[band alignment in G0W0 (on r2SCAN's bands)] (0001) ilmenite O3SnTi surface: E_vac − E_VBM (G0W0, lowest-energy surface) = 5.44 eV, depth of the G0W0 quasiparticle conduction band edge below the vacuum level = 2.91 eV
[band alignment in G0W0 (on r2SCAN's bands)] (110) P2S6Ti surface (No. 43): E_vac − E_VBM (G0W0, lowest-energy surface) = 6.96 eV, depth of the G0W0 quasiparticle conduction band edge below the vacuum level = 4.49 eV
[band alignment in G0W0 (on r2SCAN's bands)] (0001) IInO6Zn surface (No. 149): E_vac − E_VBM (G0W0, lowest-energy surface) = 9.81 eV, depth of the G0W0 quasiparticle conduction band edge below the vacuum level = 6.99 eV
[band alignment in G0W0 (on r2SCAN's bands)] (001) Cl2HgO2Pb2 surface (No. 12): E_vac − E_VBM (G0W0, lowest-energy surface) = 7.02 eV, depth of the G0W0 quasiparticle conduction band edge below the vacuum level = 3.34 eV